{"compound": "Ni-In-Sn compound Ni12In3Sn", "space_group": "P4/mmm", "method": "SevenNet-l3i5 (machine-learned potential)", "wavenumber of the lowest-lying optical phonon at the Brillouin zone centre (negative if imaginary) [cm-1]": 59.71}
{"compound": "ordered Mg0.25Cd0.25Zn0.5O", "space_group": "R3m", "method": "MACE-MPA-0 (machine-learned potential)", "wavenumber of the lowest-lying optical phonon at the Brillouin zone centre (negative if imaginary) [cm-1]": 50.30}
{"compound": "Sr2PtZn3Ga4", "space_group": "P-4m2", "method": "PBEsol", "wavenumber of the lowest-lying optical phonon at the Brillouin zone centre (negative if imaginary) [cm-1]": 30.97}
{"compound": "Nb-V-Ni compound NbVNi8", "space_group": "Pmmm", "method": "SevenNet-l3i5 (machine-learned potential)", "wavenumber of the lowest-lying optical phonon at the Brillouin zone centre (negative if imaginary) [cm-1]": 41.37}
{"compound": "Ti-Fe-Pt compound TiFePt2", "space_group": "I4/mmm", "method": "EAM (force field)", "wavenumber of the lowest-lying optical phonon at the Brillouin zone centre (negative if imaginary) [cm-1]": 107.8}
{"compound": "magnesium indium tin nitride (MgIn2SnN4)", "space_group": "I-42m", "method": "PET-OMat-S (machine-learned potential)", "wavenumber of the lowest-lying optical phonon at the Brillouin zone centre (negative if imaginary) [cm-1]": 131.1}
{"compound": "rubidium tin telluride (Rb2Sn3Te5)", "space_group": "C2/m", "method": "PET-MAD-S 1.6 (machine-learned potential)", "wavenumber of the lowest-lying optical phonon at the Brillouin zone centre (negative if imaginary) [cm-1]": -37.04}
{"compound": "Zr-Ag-Al compound ZrAg6Al", "space_group": "P4/mmm", "method": "MACE-MPA-0 (machine-learned potential)", "wavenumber of the lowest-lying optical phonon at the Brillouin zone centre (negative if imaginary) [cm-1]": -55.68}
{"compound": "Fe4PtNi", "space_group": "Cmmm", "method": "PBEsol", "wavenumber of the lowest-lying optical phonon at the Brillouin zone centre (negative if imaginary) [cm-1]": 113.0}
{"compound": "ordered Hg0.25Cd0.75Se0.5Te0.5", "space_group": "P3m1", "method": "PET-MAD-S 1.6+D3(BJ) (machine-learned potential)", "wavenumber of the lowest-lying optical phonon at the Brillouin zone centre (negative if imaginary) [cm-1]": 21.62}
{"compound": "tantalum molybdenum silicide (Ta5MoSi2)", "space_group": "P-4m2", "method": "PET-OMat-S (machine-learned potential)", "wavenumber of the lowest-lying optical phonon at the Brillouin zone centre (negative if imaginary) [cm-1]": 83.54}
{"compound": "Co-Ni-Pd compound Co2NiPd", "space_group": "P4/nmm", "method": "r2SCAN", "wavenumber of the lowest-lying optical phonon at the Brillouin zone centre (negative if imaginary) [cm-1]": 75.30}
{"compound": "GdSb2O4Cl", "space_group": "P4/mmm", "method": "N12", "wavenumber of the lowest-lying optical phonon at the Brillouin zone centre (negative if imaginary) [cm-1]": 64.88}
{"compound": "lanthanum zirconium platinum germanide (LaZrPt2Ge2)", "space_group": "P-3m1", "method": "MACE-MPA-0 (machine-learned potential)", "wavenumber of the lowest-lying optical phonon at the Brillouin zone centre (negative if imaginary) [cm-1]": -64.71}
{"compound": "Ni-Cu-Al compound Ni2CuAl4", "space_group": "R3m", "method": "MACE-MPA-0 (machine-learned potential)", "wavenumber of the lowest-lying optical phonon at the Brillouin zone centre (negative if imaginary) [cm-1]": 54.48}
{"compound": "Ca2HgC3N6", "space_group": "C2/m", "method": "PET-OMAD-S (machine-learned potential)", "wavenumber of the lowest-lying optical phonon at the Brillouin zone centre (negative if imaginary) [cm-1]": -52.10}
{"compound": "CdBe4S2Se3", "space_group": "Imm2", "method": "PET-OMAD-S (machine-learned potential)", "wavenumber of the lowest-lying optical phonon at the Brillouin zone centre (negative if imaginary) [cm-1]": 55.61}
{"compound": "Hg-Cu compound HgCu8", "space_group": "I4/mmm", "method": "SevenNet-l3i5 (machine-learned potential)", "wavenumber of the lowest-lying optical phonon at the Brillouin zone centre (negative if imaginary) [cm-1]": 81.84}
{"compound": "Mn-Co-Au compound Mn2Co3Au3", "space_group": "Pmmm", "method": "MACE-MPA-0 (machine-learned potential)", "wavenumber of the lowest-lying optical phonon at the Brillouin zone centre (negative if imaginary) [cm-1]": 74.35}
{"compound": "FeAl4", "space_group": "I4/m", "method": "r2SCAN", "wavenumber of the lowest-lying optical phonon at the Brillouin zone centre (negative if imaginary) [cm-1]": 172.8}
{"compound": "Ti3Ir", "space_group": "Fm-3m", "method": "HSE06", "remark": "not the ground state", "wavenumber of the lowest-lying optical phonon at the Brillouin zone centre (negative if imaginary) [cm-1]": 165.6}
{"compound": "Cd2GeSe4", "space_group": "I-4", "method": "MACE-MPA-0 (machine-learned potential)", "wavenumber of the lowest-lying optical phonon at the Brillouin zone centre (negative if imaginary) [cm-1]": 51.24}
{"compound": "scandium cobalt germanide (Sc5Co4Ge)", "space_group": "P4/mmm", "method": "r2SCAN", "wavenumber of the lowest-lying optical phonon at the Brillouin zone centre (negative if imaginary) [cm-1]": 68.71}
{"compound": "Cd-Ti-Ga compound CdTiGa2", "space_group": "P4/mmm", "method": "PBEsol", "wavenumber of the lowest-lying optical phonon at the Brillouin zone centre (negative if imaginary) [cm-1]": 116.4}
{"compound": "Ta-Re compound Ta8Re", "space_group": "I4/mmm", "method": "PBEsol", "wavenumber of the lowest-lying optical phonon at the Brillouin zone centre (negative if imaginary) [cm-1]": 87.96}
{"compound": "B1 yttrium mononitride", "system": "-0.8% biaxial strain parallel to (110)", "method": "HSE06", "wavenumber of the lowest-lying optical phonon at the Brillouin zone centre (negative if imaginary) [cm-1]": 212.2}
{"compound": "carbon disulphide", "space_group": "P42/mnm", "method": "HSE06+D3", "wavenumber of the lowest-lying optical phonon at the Brillouin zone centre (negative if imaginary) [cm-1]": 37.24}
{"compound": "rubidium scandium oxide (RbScO2)", "space_group": "R-3m", "method": "PBEsol", "wavenumber of the lowest-lying optical phonon at the Brillouin zone centre (negative if imaginary) [cm-1]": 92.60, "average ε∞": 4.109, "n_avg (long-wavelength limit, mean over directions)": 2.027, "linear birefringence (e-ray index minus o-ray index)": -0.139}
{"compound": "Mg7S5Se2", "space_group": "R-3m", "method": "PET-OMat-S (machine-learned potential)", "wavenumber of the lowest-lying optical phonon at the Brillouin zone centre (negative if imaginary) [cm-1]": 55.55}
{"compound": "Hf-Ta compound HfTa", "space_group": "Pm-3m", "system": "-2.25% biaxial strain parallel to (001)", "method": "PET-OMAD-S (machine-learned potential)", "wavenumber of the lowest-lying optical phonon at the Brillouin zone centre (negative if imaginary) [cm-1]": 139.0}
{"compound": "Mg-Zr-Cu compound Mg2ZrCu", "space_group": "P4/mmm", "method": "EAM (force field)", "wavenumber of the lowest-lying optical phonon at the Brillouin zone centre (negative if imaginary) [cm-1]": 103.8}
{"compound": "Zr2OF5", "space_group": "I4/mmm", "method": "SevenNet-l3i5 (machine-learned potential)", "wavenumber of the lowest-lying optical phonon at the Brillouin zone centre (negative if imaginary) [cm-1]": 55.73}